Calculated properties

ScPb2NbO6 [Pmm2] was studied in SevenNet-0+D3(BJ) (machine-learned potential), where its E$_{form}$ equals -2.33 eV atom⁻¹.